monoclinic Ge₆S₂Se₃Te (P2/m) by MACE-MPA-0 (machine-learned potential) (remark: without LO-TO splitting) → ω_max(Γ) 211 cm⁻¹
orthorhombic Pt₂PdSrO₆ (Cmmm), biaxially strained by +4.5% in the (100) plane by GGA-PBEsol → computed band gap 0.00 eV
Fr2TlInI6 (Fm-3m), on the lattice of Fr2TlInBr6 by GGA-PBEsol → computed band gap 0.00 eV
tetragonal ordered Sc₀.₇₅Al₀.₂₅N (I4/mmm), biaxially strained by +0.5% in the (001) plane by GGA-PBEsol → V/N 10.6 A^3/atom
trigonal HgYCsF₆ (P312), uniaxial strain ε = +2% along [0001] by TM → uniaxial tensile stress (negative in compression) 0.199 GPa
hexagonal InCu₂Ag₃ (P6̄m2) by HSE03 → density of states within about 0.2 eV of the Fermi energy 0.242 states/eV per atom
monoclinic Sn₃S₄Se₂ (Cm) by LDA → V/N 22.8 A^3/atom
tetragonal W₂S (P4/nmm) by rVV10 → minimum optical phonon frequency ω_min at the Γ point (imaginary modes negative) 65.48 cm⁻¹